We ran r2SCAN + defect scattering theory on Ir_Cu in copper (Fm-3m, No. 225) and found that its specific residual resistivity (dilute limit) is 5.31 μΩ cm per at.%.

We ran RPBE on r2SCAN geometries on the intrinsic stacking fault (ISF) on (111) in palladium (Fm-3m, No. 225) (under 2% compressive biaxial strain in the plane) (remark: not checked against measurements) and found that its planar fault energy is 111 mJ/m².

We ran CCSD(T)//ωB97X-D3(BJ) on dissociative ionization of gaseous V(SH)4 by electron impact to give V(SH)3 + SH⁺ + 2 e⁻ (remark: not checked against measurements; some of this molecule's thresholds have a large triples correction) and found that its thermochemical threshold Eth(0 K) is 13.20 eV.

When a free-standing (001) film of 6 cation layers cut from tetragonal (P42/nmc) HfO2 (indexed on a 3.6 × 3.6 × 5.2 Å cell, with 2 HF taken up on each face per 25 Å² cell) is calculated with PBEsol on r2SCAN+rVV10 geometries (remark: not checked against measurements; it may have no barrier to the lower form; only metastable), the surface energy γ (mean of both faces, relative to the crystal and free HF at 0 K) is -0.5 J m-2, the energy measured from the monoclinic (P21/c) bulk and a reservoir of free HF at 0 K is -8.6 meV per cation and the average adsorption energy E_ads per HF molecule, referenced to the clean slab (negative if favourable) is -1.576 eV.

We ran HSE on a vacancy of Te beside a vacancy of Te across the layer in free-standing monolayer 2H-MoTe2 and found that its stable defect charge q (EF = midgap) is 0.00 e, its maximum stable defect charge q_max is 0.00 e and its minimum stable charge state is -1 e.

We ran r²SCAN on an O atom (bonded to 3 Ga; 3.96 Å from the defect) at interstitial H (charge -1; as a hydroxyl; nearest metals Ga at 2.6 Å, Ga at 2.6 Å, Zn at 3.1 Å, Zn at 3.1 Å and Zn at 3.2 Å) in a-InGaZnO4 model prepared by cooling at 3 K/ps (remark: not checked against measurements; a learned potential made the glass; metals trap two of the electrons, and in HSE06 such forms are almost never as stable as charge +1; includes a lasting rearrangement of the glass; without the cell's charged background, about 0.2 eV higher per unit of positive charge; with the core hole its sign may differ) and found that its initial-state ΔBE(O 1s) vs. the O mean in the defect-free film is 0.61 eV and its initial-state O 1s core-level shift (CLS) from the same atom's binding energy in the pristine structure is -0.20 eV.

We ran HSE06-D3//r2SCAN+rVV10 on SiMe3Cl adsorbed on hydroxylated hexagonal La2O3(0001), with 10.0 OH per nm² (coverage 0.83 per nm², intact) (remark: not checked against measurements; one of several forms of this termination; the surface is metastable, as it has a lower form; at best metastable, as a reacted form is lower in r2SCAN+rVV10) and found that its Ead (negative values indicate attraction to the surface) is -0.78 eV.

We ran ωB97X-D3(BJ) on the gas-phase abstraction MoCl5 + SiCl3 → MoCl4 + SiCl4 and found that its q_Hirshfeld(Mo) in product 1 is 0.61 e, its length of the newly formed Si–Cl bond in the second product is 2.02 Å, its Mayer bond order (MBO) of the newly formed Si–Cl bond in the second product is 1.25 and its Hirshfeld charge at the Si center of the second product is 0.34 e.

We ran r2SCAN + SOC + Boltzmann transport with a constant relaxation time on cubic Laves phase HfNi2 (r2SCAN structure) (remark: the same calculation in r2SCAN missed its lab check on Hall coefficients for a constant mean free path; the mean Hall coefficient's sign depends on the scattering that is assumed) and found that its normal Hall coefficient at 295 K (low field, negative for n-type conduction) is 3.40 ×10⁻¹⁰ m³/C.

We ran r²SCAN on the N_O-P_Si complex in low quartz (silicon(IV) oxide) (charge 0, C1 symmetry) and found that its bond length r(P–N) in the defect centre is 1.517 Å and its net spin magnetic moment is 0 μB.

We ran harmonic transition-state theory on r2SCAN+rVV10//rev-vdW-DF2 on the reaction AlH2(CH3)* → AlH2* + CH3* on Al/Ni-terminated NiAl(110) (remark: the same calculation in rev-vdW-DF2 missed its lab check on barriers) and found that its 200 °C forward rate constant, log10(k/s⁻¹) is 3.6, its 300 °C forward rate constant, log10(k/s⁻¹) is 5.1, its 400 °C forward rate constant, log10(k/s⁻¹) is 6.2, its base-10 logarithm of the per-site reverse rate constant in s⁻¹ at 300 °C and unit coverages is 10.8 and its log10 of the reactive sticking coefficient at 300 °C is 0.0.

When an adatom of S on free-standing monolayer phosphorene is calculated with HSE (remark: not checked against measurements), the neutral formation energy referenced to α-S is 0.04 eV.